Simulation summary

When O$_3$PdSr$_2$ in Immm, No. 71 (+2.4% biaxial strain parallel to (001)) is calculated with PET-OMat-S (machine-learned potential), the energy relative to the unstrained cell is 10.73 meV/atom and the mean in-plane stress, positive in tension is 4.348 GPa. We ran PBE on hexagonal Lu$_2$O$_3$ (+1.6% strain applied along the [0001] axis) and found that its energy relative to the unstrained cell is 1.368 meV/atom and its uniaxial stress, positive in tension is 2.284 GPa. When Ge$_2$Ni$_3$Pt$_5$Si$_6$ in Pm, No. 6 (+2.25% strain applied along the [100] axis) is calculated with PET-OMat-S (machine-learned potential), the energy relative to the unstrained cell is 3.560 meV/atom and the uniaxial stress, positive in tension is 3.343 GPa. We ran PBEsol on ordered Ba$_{0.5}$Sr$_{0.5}$HfO$_3$ in Cmmm, No. 65 (+0.75% strain applied along the [100] axis) and found that its energy relative to the unstrained cell is 0.603 meV/atom and its uniaxial stress, positive in tension is 2.034 GPa.